Simulation summary

[r2SCAN+rVV10] monoclinic Ba₂SrSn₂Sb₄ (#12), 119Sn Mössbauer parameters: Sn Mössbauer isomer shift with respect to CaSnO₃ or SnO₂ = 2.71 mm/s, tin quadrupole splitting Δ = 0.98 mm/s, Vzz(Sn) = -11.4 ×10²¹ V/m², quadrupole asymmetry parameter for tin = 0.51
[DFT-r2SCAN] monoclinic La₄PdS₇ (#12): mean Bader charge on lanthanum atoms = 1.93 e, mean Bader charge on palladium atoms = 0.34 e, mean Bader charge on sulfur atoms = -1.15 e
[DFT-r2SCAN] orthorhombic Sc₂FeSn₆ (#65): net spin moment = 0.00 μB/atom
[DFT-r2SCAN] tetragonal YCuAuGe₂ (#119): Vzz(Y) = 0.94 ×10²¹ V/m², quadrupole asymmetry parameter for yttrium = 0.00, Vzz(Cu) = -0.79 ×10²¹ V/m², quadrupole asymmetry parameter for copper = 0.00, magnitude of the Cu quadrupole coupling constant = 4.23 MHz, highest-frequency Cu NQR line = 2.11 MHz
[r2SCAN+rVV10] Ce2PuBr8 (C2/m): ΔE_hull = 15 meV/atom, cohesive energy Ec = 4.28 eV per atom, mass per unit volume = 5.43 g/cc, formation energy with SOC = -2.048 eV per atom
[r2SCAN+rVV10 shifted to the HSE06 gap] triclinic C₅H₁₀BrN₃O (#2): absorption threshold for vertical transitions at α = 1 μm⁻¹ = 3.48 eV, computed optical absorption onset relative to Eg = 0.01 eV, absorption threshold for vertical transitions at α = 10 μm⁻¹ = 3.61 eV, optical absorption coefficient for vertical transitions at a wavelength of 589 nm = 0.00 per μm, maximum theoretical PV efficiency for a 0.5-micrometer-thick absorber (direct absorption only) = 1.3 %
[DFT-r2SCAN] tetragonal Pd₉Pt₂Zn (#123): elastic stiffness C11 = 236 GPa, elastic stiffness C12 = 173 GPa, elastic stiffness C13 = 169 GPa, elastic stiffness C33 = 235 GPa, elastic stiffness C44 = 76.7 GPa, elastic stiffness C66 = 86.9 GPa
[DFT-r2SCAN] tetragonal Ba₅Ag (#123): Bader volume averaged over Ba sites = 56.6 Å³, Bader volume averaged over Ag sites = 46.2 Å³